First-principles data

Calculations on CrNi₃ (#47) with TM (remark: doubtful) yield a formation enthalpy of 0.04 eV atom⁻¹.
Calculations on HgZn₅ (#189) with PET-OMat-S (machine-learned potential) yield a formation enthalpy of 0.07 eV atom⁻¹.
With MACE-MPA-0 (machine-learned potential), we obtain for Si₈Ta₆VZr₃ (#1) a formation enthalpy of -0.70 eV atom⁻¹.
Calculations on CoNiAg2Al6 (Amm2) with HSE06 (remark: doubtful: it includes the strain energy of another functional's geometry) yield a formation enthalpy of -0.12 eV atom⁻¹.
With r2SCAN, we obtain for As₂CaO₈Sn (#12) a formation enthalpy of -1.91 eV atom⁻¹.
Calculations on S₂ScSr (#74) (ordered C2/m structure) with AM05 (remark: doubtful: it includes the strain energy of another functional's geometry) yield a formation enthalpy of -1.83 eV atom⁻¹.
With WC, we obtain for As₄GaIn₄Sb (#160) (remark: doubtful: it includes the strain energy of another functional's geometry) a formation enthalpy of -0.20 eV atom⁻¹.
With SevenNet-l3i5 (machine-learned potential), we obtain for Ag4SnBi (F-43m) a formation enthalpy of 0.05 eV atom⁻¹.